Simulation summary

With transition-state theory on RPBE with r2SCAN+rVV10's prefactor, we obtain for an individual Sb atom on the (0001) surface of Ru (remark: the same calculation in r2SCAN+rVV10 missed its lab check on barriers; only a scale, as the barrier is under 3 kT) a k_hop per path along the easiest direction (T = 400 °C) of 1.5e+11 s⁻¹.
With transition-state theory on PBEsol with r2SCAN+rVV10's prefactor, we obtain for an individual W atom on the (110) surface of Cu (remark: the same calculation in r2SCAN+rVV10 missed its lab check on barriers; the adatom is metastable, as it's lower once it enters or rearranges the surface; functionals disagree on its spin; the prefactor is assumed, and may be tenfold off; only a scale, as the barrier is under 3 kT) a k_hop per path along the easiest direction (T = 250 °C) of 3.1e+11 s⁻¹ and a k_hop per path along the easiest direction (T = 400 °C) of 5.2e+11 s⁻¹.
Calculations on the Mo monomer on Co(0001) with a quarter of the first-layer atoms replaced by Mg with transition-state theory on r2SCAN+rVV10 with RPBE's prefactor (remark: not checked against measurements; the adatom is metastable, as it's lower once it enters or rearranges the surface; the added element's arrangement is assumed) yield a k_hop per path along the easiest direction (T = 25 °C) of 4e-05 s⁻¹, a k_hop per path along the easiest direction (T = 100 °C) of 0.11 s⁻¹, a k_hop per path along the easiest direction (T = 250 °C) of 930 s⁻¹ and a k_hop per path along the easiest direction (T = 400 °C) of 140000 s⁻¹.
With transition-state theory on PBEsol with r2SCAN+rVV10's prefactor, we obtain for the Cu monomer on Mo(110) with a quarter of the first-layer atoms replaced by Pb (remark: not checked against measurements; the added element's arrangement is assumed) a k_hop per path along the easiest direction (T = 25 °C) of 0.92 s⁻¹, a k_hop per path along the easiest direction (T = 100 °C) of 360 s⁻¹, a k_hop per path along the easiest direction (T = 250 °C) of 320000 s⁻¹ and a k_hop per path along the easiest direction (T = 400 °C) of 1.4e+07 s⁻¹.
With transition-state theory on r2SCAN+rVV10, we obtain for a single Ir adatom on Ta(110) under 1.5% of biaxial tension (remark: not checked against measurements) a k_hop per path along the easiest direction (T = 25 °C) of 0.019 s⁻¹, a k_hop per path along the easiest direction (T = 100 °C) of 11 s⁻¹, a k_hop per path along the easiest direction (T = 250 °C) of 16000 s⁻¹ and a k_hop per path along the easiest direction (T = 400 °C) of 900000 s⁻¹.
With transition-state theory on PBEsol with r2SCAN+rVV10's prefactor, we obtain for the Mo monomer on W(110) with a quarter of the first-layer atoms replaced by Zn (remark: not checked against measurements; the added element's arrangement is assumed) a k_hop per path along the easiest direction (T = 25 °C) of 8.6e-16 s⁻¹, a k_hop per path along the easiest direction (T = 100 °C) of 3.1e-10 s⁻¹, a k_hop per path along the easiest direction (T = 250 °C) of 0.00066 s⁻¹ and a k_hop per path along the easiest direction (T = 400 °C) of 2.1 s⁻¹.
Calculations on an isolated Ir adatom on Ir(111) with in-surface Ga at a concentration of 1/4 ML with transition-state theory on r2SCAN+rVV10 (remark: not checked against measurements; the added element's arrangement is assumed) yield a k_hop per path along the easiest direction (T = 25 °C) of 1.7e+06 s⁻¹, a k_hop per path along the easiest direction (T = 100 °C) of 3e+07 s⁻¹, a k_hop per path along the easiest direction (T = 250 °C) of 8.2e+08 s⁻¹ and a k_hop per path along the easiest direction (T = 400 °C) of 5.1e+09 s⁻¹.
With transition-state theory on r2SCAN+rVV10 with PBEsol's prefactor, we obtain for a single Cu adatom on 1.5% biaxially tensile-strained Rh(111) (remark: not checked against measurements; the slab's magnetism may be an artefact; only a scale, as the barrier is under 3 kT) a k_hop per path along the easiest direction (T = 250 °C) of 1.3e+11 s⁻¹ and a k_hop per path along the easiest direction (T = 400 °C) of 2.4e+11 s⁻¹.